crystal; case; method; on-site force constant along the stiffest axis (all other atoms fixed) [eV/Å²]; second-largest eigenvalue of the single-atom Hessian (all other atoms frozen) [eV/Å²]; on-site IFC (softest axis, other atoms fixed) [eV/Å²]
cubic GaAs; N-Sn pair (N_As–Sn_Ga), charge 0, C3v symmetry, atom: the defect's N, with 3 Ga and 1 Sn as neighbours; r²SCAN; 10.9; 10.8; 3.78
4H-SiC; P-Ti pair (P_C–Ti_Si), 4H polytype, charge 0, Cs but nearly C3v symmetry, atom: the defect's P, with 3 Si and 1 Ti as neighbours; r²SCAN; 24.1; 23.6; 21.6